We ran r²SCAN on V₂O₁₁Se₂ in C2/c, No. 15 and found that its density ρ is 3.70 g/cc, its E_hull (compound itself excluded from the hull) is 28 meV/atom and its energy of cohesion is 4.47 eV/atom.
When Mn₈Sr₁₆O₂₉ in P1, No. 1 is calculated with r²SCAN+U, the density ρ is 5.23 g/cc and the E_hull (compound itself excluded from the hull) is 0 meV/atom.
When honeycomb layered Ni₂BiNa₃O₆ is calculated with r²SCAN, the density ρ is 6.04 g/cc, the E_hull (compound itself excluded from the hull) is -11 meV/atom and the energy of cohesion is 4.09 eV/atom.
We ran r²SCAN+U on Ni5MnO4(BO3)2 in Pmc21 and found that its density ρ is 5.28 g/cc, its E_hull (compound itself excluded from the hull) is 3 meV/atom and its density of states at the Fermi level is 0.19 per eV per atom.
We ran r²SCAN on ZnBaO₂ in P3₁21, No. 152 and found that its density ρ is 5.79 g/cc, its E_hull (compound itself excluded from the hull) is -11 meV/atom and its energy of cohesion is 4.54 eV/atom.
We ran r²SCAN on Sn₈CoLa₄ in Pmm2, No. 25 and found that its density ρ is 7.05 g/cc, its E_hull (compound itself excluded from the hull) is 17 meV/atom, its energy of cohesion is 4.23 eV/atom and its density of states at the Fermi level is 0.40 per eV per atom.
We ran r²SCAN on Pb₃Sr₅ in I4/mcm, No. 140 and found that its density ρ is 5.62 g/cc, its E_hull (compound itself excluded from the hull) is 12 meV/atom, its energy of cohesion is 2.89 eV/atom and its density of states at the Fermi level is 0.23 per eV per atom.
We ran r²SCAN on MgZn2(AsO4)2 in P21/c and found that its density ρ is 4.20 g/cc, its E_hull (compound itself excluded from the hull) is -7 meV/atom and its energy of cohesion is 4.32 eV/atom.
When NiAg₂₄Sb₇O₃₂ in C2, No. 5 is calculated with r²SCAN, the density ρ is 7.63 g/cc, the E_hull (compound itself excluded from the hull) is 17 meV/atom and the energy of cohesion is 3.57 eV/atom.
When Ta₂CuTe₄ in C2/m, No. 12 is calculated with r²SCAN, the density ρ is 9.30 g/cc, the E_hull (compound itself excluded from the hull) is 103 meV/atom, the energy of cohesion is 4.41 eV/atom and the density of states at the Fermi level is 0.46 per eV per atom.
We ran r²SCAN on calcite CaCO3 in R-3c and found that its density ρ is 2.71 g/cc and its energy of cohesion is 6.08 eV/atom. When it is measured, the density is 2.7 g/cm³ (298 K) and the cohesive energy is 2849.3 kJ/mol (298 K, standard enthalpy of atomisation).
We ran OFR2 on Fe₃Si in Fm-3m, No. 225 and found that its density ρ is 7.64 g/cc and its density of states at the Fermi level is 0.67 per eV per atom. Measurements on Fe3Si (Fm-3m) find a density of 7.191 g/cm³ (single crystal, 293 K).
We ran r²SCAN+rVV10 on rock salt EuTe and found that its density ρ is 6.74 g/cc, its E_hull (compound itself excluded from the hull) is -424 meV/atom, its energy of cohesion is 4.42 eV/atom and its density of states at the Fermi level is 0.20 per eV per atom. In experiments on it, the density is 6.48 g/cm³.
When Zn₁₅CrGe₁₆P₃₂ in I-4, No. 82 is calculated with r²SCAN, the density ρ is 4.14 g/cc, the E_hull (compound itself excluded from the hull) is 18 meV/atom and the energy of cohesion is 3.33 eV/atom.
When LuGe₂ in Cmcm, No. 63 is calculated with r²SCAN, the density ρ is 8.88 g/cc, the E_hull (compound itself excluded from the hull) is 8 meV/atom, the energy of cohesion is 4.62 eV/atom and the density of states at the Fermi level is 0.37 per eV per atom.
When ZnMg₂As₂ in P3m1, No. 156 is calculated with r²SCAN+rVV10, the density ρ is 4.44 g/cc, the E_hull (compound itself excluded from the hull) is 4 meV/atom and the energy of cohesion is 2.89 eV/atom.
When InSc₁₅Mg₈O₃₂ in R-3m, No. 166 is calculated with PBE0, the density ρ is 3.70 g/cc and the E_hull (compound itself excluded from the hull) is 42 meV/atom.
We ran r²SCAN+D4 on Bi₂O₂Se in I4/mmm, No. 139 and found that its density ρ is 9.55 g/cc and its E_hull (compound itself excluded from the hull) is -61 meV/atom.
We ran r²SCAN+rVV10 on WTaS₄ in Pmmn, No. 59 and found that its density ρ is 7.31 g/cc, its E_hull (compound itself excluded from the hull) is 13 meV/atom, its energy of cohesion is 5.89 eV/atom and its density of states at the Fermi level is 0.34 per eV per atom.
We ran r²SCAN on Zn₄Rh₂La in I4/mmm, No. 139 and found that its density ρ is 8.82 g/cc, its E_hull (compound itself excluded from the hull) is 155 meV/atom, its energy of cohesion is 3.38 eV/atom and its density of states at the Fermi level is 0.44 per eV per atom.
When Ga₂CuTi in P4/mmm, No. 123 is calculated with r²SCAN+rVV10, the density ρ is 7.38 g/cc, the E_hull (compound itself excluded from the hull) is -30 meV/atom, the energy of cohesion is 4.19 eV/atom and the density of states at the Fermi level is 0.38 per eV per atom.
When N2S3O in Cc is calculated with r²SCAN+rVV10, the density ρ is 2.14 g/cc, the E_hull (compound itself excluded from the hull) is 386 meV/atom and the energy of cohesion is 3.51 eV/atom.
When NbZr₅C₅ in C2/m, No. 12 is calculated with GGA-PBEsol, the density ρ is 6.83 g/cc, the E_hull (compound itself excluded from the hull) is 56 meV/atom and the density of states at the Fermi level is 0.30 per eV per atom.
We ran r²SCAN on Pb₃Sc₅ in P6₃/mcm, No. 193 and found that its density ρ is 7.24 g/cc, its E_hull (compound itself excluded from the hull) is -71 meV/atom, its energy of cohesion is 4.17 eV/atom and its density of states at the Fermi level is 0.57 per eV per atom.